Within r2SCAN+rVV10 shifted to the HSE06 gap, K2SnSeS (P21/m) is found to have a RI (long-wavelength limit) of 2.19, a high-frequency dielectric constant of 4.79, a RI at 589 nm of 2.43, a Δn(λ → ∞) of 0.228, an optical anisotropy Δn (589 nm) of 0.301 and a direct absorption onset at α = 1 μm⁻¹ of 2.05 eV.

CaKCsH₄ (I4mm, tetragonal) was studied in r2SCAN, where its in-plane (ab) hole effective mass equals 1.3 m0 and its mh* (∥ c) equals 6.6 m0.

Within r2SCAN+rVV10 shifted to the HSE06 gap, SnSrSe₂ (Pmc2₁, orthorhombic) is found to have a na(589 nm) of 4.49, a RI at 589 nm (along b) of 3.84 and a real part of the refractive index for E ∥ c at 589 nm of 3.27.

CuBa₂LiH₆ (Fm3̄m, cubic) was studied in r2SCAN, where its valence-band separation Ev1 − Ev2 equals 1.52 eV.

Within r2SCAN, ScBC (Immm, orthorhombic) is found to have a plasma frequency ωp of 3.78 eV, a Fermi velocity vF (rms) of 6.79 ×10⁵ m/s, a ρ0 × λ of 24.9 ×10⁻¹⁶ Ω m², a plasma frequency along the direction where it is lowest of 3.46 eV, a maximum plasma frequency of 4.22 eV and a ρλ product along the best axis of 20.1 ×10⁻¹⁶ Ω m².

Ga₂Cu₃Ca (Cmcm, orthorhombic) was studied in r2SCAN, where its N_3d(EF) of Ca in states/(eV·Ca atom) equals 0.44, its N_3d(EF) of Cu in states/(eV·Cu atom) equals 0.089, its N_4s(EF) of Ga in states/(eV·Ga atom) equals 0.045 and its N_4p(EF) of Ga in states/(eV·Ga atom) equals 0.37.

Within r2SCAN, TlSn₂P₃O₁₂ (R3̄c, rhombohedral) is found to have a bulk modulus K of 131 GPa.

AlFeHf (Amm2, orthorhombic) was studied in r2SCAN, where its V/N equals 15.7 Å³ per atom.